Simulation summary

bare Cu(111), surface Cu atom (bonded to 9 Cu, and to Al of the adsorbate; level with the adsorbate-free surface's top heavy atom; one of 2 alike) beside the adsorbed product of the step AlCl3 → AlCl2* + Cl*, coverage 1.14 per nm²
functional: RPBE ΔSCF on r²SCAN+rVV10 geometries
remark: its lab check passed, but had no case like this; the product may have lower forms
core-level Cu 2p3/2 binding energy (from the Fermi level, calibrated to one measured line): 933.00 eV
core-level Cu 2p3/2 binding-energy shift (relative to the substrate's own line): 0.19 eV